DFT results

According to r2SCAN+rVV10, a single carbon adatom on a bare InAs(110) surface (remark: a lower site may have been missed; the adatom is metastable, as it's lower once it enters or rearranges the surface) has a shortest interatomic distance to As at the equilibrium adsorption site (lowest in energy) of 1.83 Å, a height above the topmost atom of the clean surface at the most stable adsorption site of 0.02 Å, a Bader charge at the preferred adsorption site of -1.13 e and an adatom spin moment magnitude (Hirshfeld) at the preferred adsorption site of 0.00 μ_B.